compound & space group & theory & V/N [Å³/atom] \\
\hline
HfNi4Ga & Cmmm & optB88-vdW & 13 \\